With GGA-PBEsol, we obtain for Ga4Al2N5P (Cm, monoclinic) a reflectance R at λ = 589 nm of 22.39 %, a refractive index at a wavelength of 589 nm of 2.788, an extinction coefficient κ (λ = 589 nm) of 0.143, a refractive index at a wavelength of 193 nm of 2.666 and an extinction coefficient κ (λ = 193 nm) of 1.986.
Calculations on ScIn2Ga2N5 (Immm, orthorhombic) with r²SCAN yield a calculated energy gap of 1.47 eV.
Calculations on InCu2Sb (P4/mmm, tetragonal) with r²SCAN (remark: doubtful: the cell is unstable against strain in DFT) yield an elastic stiffness coefficient c11 of 83.39 GPa, an elastic stiffness coefficient c12 of 97.06 GPa, an elastic stiffness coefficient c13 of 48.64 GPa, an elastic stiffness coefficient c33 of 134.8 GPa and an elastic stiffness coefficient c44 of -4.53 GPa.
Calculations on LaSH (P-6m2, hexagonal) with RPA@r²SCAN (remark: doubtful: it includes the strain energy of another functional's geometry) yield a ΔHf of -1.78 eV atom⁻¹.
Calculations on thiourea (CH4N2S) (P21/c, monoclinic) (2 GPa) with HSE06+D3 yield a me* of 0.89 m_e.
Calculations on Mn2Co3Pt4Ni3 (P2/m, monoclinic) with GGA-PBEsol yield a near-Fermi-level density of states (DOS, window half-width ≈ 0.4 eV) of 1.270 states/eV per atom, an electron spin polarization in an energy window around EF of -19.37 % and a largest atomic spin magnetic moment of 3.201 μB.
With DFT-LDA, we obtain for C5H10N2Te2 (C2/c) (at 4 GPa) a calculated minimum direct energy gap of 1.255 eV.
With r²SCAN, we obtain for cubic perovskite SrFeO3 (Pm-3m) (+1% biaxial strain in the (001) plane) a volume of 11.4 Å³ per atom.